1. S3 Se1 Sn2 (space group P3m1), -3.6% biaxial strain in (0001), no Poisson relaxation: HSE06@PBE theoretical Eg^dir 1.653 eV
2. Ga1 O3 Sc1 (space group R32), at the lattice parameters of GaAlO₃: LDA theoretical Eg^dir 4.709 eV
3. B1 RbCl, (001) biaxial strain, ε = -1.5%: revPBE theoretical Eg^dir 5.447 eV; vs measured: unstrained RbCl (rocksalt, Fm-3m): band gap = 8.2 eV (80 K, direct, Γ15(3/2)-Γ1 interband threshold, optical absorption)
4. Al4 P1 Sb3 (space group Pmm2): LDA theoretical Eg^dir 0.651 eV
5. In1 O3 Y1 (space group R32): HSEsol theoretical Eg^dir 4.086 eV
6. zinc-blende ZnS, uniaxial [111] strain of +1.5%, laterally clamped: GW (G0W0@PBE) theoretical Eg^dir 3.229 eV; vs measured: unstrained ZnS (cubic, F-43m): band gap = 3.8 eV (single crystal)
7. Hf1 O8 Sn3 (space group P-4m2): HSE06@PBE theoretical Eg^dir 2.989 eV
8. O4 Si1 Sn1 (space group P2): PBE theoretical Eg^dir 2.214 eV
9. Nb1 Se4 Tl3 (space group I-43m), at the lattice parameters of Tl₃VSe₄: HSEsol theoretical Eg^dir 2.661 eV
10. Cl6 Cs2 Li1 Lu1 (space group R-3m): rSCAN theoretical Eg^dir 5.835 eV
11. Al1 In3 O6 (space group R3), (0001) biaxial strain, ε = -0.8%: HSE06@PBE theoretical Eg^dir 3.696 eV
12. Mg2 O3 Zn1 (space group Pmmm), at 6 gigapascals: HSE06@PBE theoretical Eg^dir 4.785 eV